Computed values

YbRe3O12 [P63/m] by hybrid DFT (HSE06) -> computed E<sub>gap</sub> 4.50 eV
Mg4HfAu5 [P4/mmm] by DFT (r2SCAN) -> unscreened Drude plasma energy 6.70 eV, minimum Drude plasma frequency over polarization directions 5.91 eV, −ε<sub>1</sub>/ε<sub>2</sub> at 633 nm 1.3, percentage of solar radiation absorbed by an opaque slab 21 %, T<sub>lum</sub> (film thickness 10 nm) 26 %, width of the hyperbolic frequency range 0.00 eV